crystal, method, result
Ge0.875Sn0.125/Si0.65625Ge0.34375 on Si0.5Ge0.5(001), HSE06 + spin-orbit coupling, electron barrier from Ge₀.₈₇₅Sn₀.₁₂₅ into Si₀.₆₅₆₂₅Ge₀.₃₄₃₇₅ -0.250 eV; hole barrier from Ge₀.₈₇₅Sn₀.₁₂₅ into Si₀.₆₅₆₂₅Ge₀.₃₄₃₇₅ 0.872 eV; calculated band gap E_g of Si₀.₆₅₆₂₅Ge₀.₃₄₃₇₅ 0.916 eV
"InₓGa₁₋ₓN (x = 0.0625)/In₀.₂₅Al₀.₁₈₇₅Ga₀.₅₆₂₅N heterojunction, (0001) orientation, at the in-plane lattice constant of GaN", HSE06 + spin-orbit coupling, electron barrier from In₀.₀₆₂₅Ga₀.₉₃₇₅N into In₀.₂₅Al₀.₁₈₇₅Ga₀.₅₆₂₅N -0.280 eV; calculated band gap E_g of In₀.₀₆₂₅Ga₀.₉₃₇₅N 2.96 eV; calculated band gap E_g of In₀.₂₅Al₀.₁₈₇₅Ga₀.₅₆₂₅N 2.68 eV
In0.1875Al0.0625Ga0.75As/Al0.125Ga0.875As0.5625Sb0.4375 on GaAs(001), HSE06 + spin-orbit coupling, electron barrier from In₀.₁₈₇₅Al₀.₀₆₂₅Ga₀.₇₅As into Al₀.₁₂₅Ga₀.₈₇₅As₀.₅₆₂₅Sb₀.₄₃₇₅ 0.370 eV; hole barrier from In₀.₁₈₇₅Al₀.₀₆₂₅Ga₀.₇₅As into Al₀.₁₂₅Ga₀.₈₇₅As₀.₅₆₂₅Sb₀.₄₃₇₅ -0.487 eV; calculated band gap E_g of In₀.₁₈₇₅Al₀.₀₆₂₅Ga₀.₇₅As 1.12 eV; calculated band gap E_g of Al₀.₁₂₅Ga₀.₈₇₅As₀.₅₆₂₅Sb₀.₄₃₇₅ 1.00 eV
In0.1875Al0.125Ga0.6875As/Al0.0625Ga0.9375As0.8125P0.1875 on GaAs(001), HSE06 + spin-orbit coupling, electron barrier from In₀.₁₈₇₅Al₀.₁₂₅Ga₀.₆₈₇₅As into Al₀.₀₆₂₅Ga₀.₉₃₇₅As₀.₈₁₂₅P₀.₁₈₇₅ 0.189 eV; hole barrier from In₀.₁₈₇₅Al₀.₁₂₅Ga₀.₆₈₇₅As into Al₀.₀₆₂₅Ga₀.₉₃₇₅As₀.₈₁₂₅P₀.₁₈₇₅ 0.106 eV; calculated band gap E_g of In₀.₁₈₇₅Al₀.₁₂₅Ga₀.₆₈₇₅As 1.23 eV; calculated band gap E_g of Al₀.₀₆₂₅Ga₀.₉₃₇₅As₀.₈₁₂₅P₀.₁₈₇₅ 1.52 eV